Calculated properties

Task: estimate the r2SCAN+U result for Na$_2$NiPdF$_8$ [Cmmm].
Answer: mean Bader basin volume V$_{Bader}$ of Na 7.8 Å^3, mean Bader basin volume V$_{Bader}$ of Ni 10.0 Å^3, mean Bader basin volume V$_{Bader}$ of Pd 10.5 Å^3 and mean Bader basin volume V$_{Bader}$ of F 15.2 Å^3

Task: estimate the r2SCAN+rVV10 result for FrAgPuSe3 [Cmcm].
Answer: mean Bader basin volume V$_{Bader}$ of Fr 41.3 Å^3, mean Bader basin volume V$_{Bader}$ of Ag 20.7 Å^3, mean Bader basin volume V$_{Bader}$ of Pu 20.0 Å^3 and mean Bader basin volume V$_{Bader}$ of Se 33.9 Å^3

Task: estimate the r2SCAN+rVV10 result for CsCeS$_2$ [R-3m].
Answer: mean Bader basin volume V$_{Bader}$ of Cs 37.2 Å^3, mean Bader basin volume V$_{Bader}$ of Ce 20.9 Å^3 and mean Bader basin volume V$_{Bader}$ of S 34.0 Å^3

Task: estimate the r²SCAN result for NaOsO$_2$F$_2$ [P2$_1$/c].
Answer: mean Bader basin volume V$_{Bader}$ of Na 8.3 Å^3, mean Bader basin volume V$_{Bader}$ of Os 10.8 Å^3, mean Bader basin volume V$_{Bader}$ of O 13.2 Å^3 and mean Bader basin volume V$_{Bader}$ of F 14.8 Å^3